Calculated properties

rev-vdW-DF2//r²SCAN+rVV10 gives the reaction MoO2Cl2 → MoO2Cl* + Cl* on amino-functionalized HfO2(001) (monoclinic phase, μ-NH2 coverage 3.8/nm², μ-OH coverage 3.8/nm²) (1.06 nm² of surface per supercell) (remark: not checked against measurements; the slab has a lower form) a reaction energy (from the separated reactants to the adsorbed products) of -1.00 eV.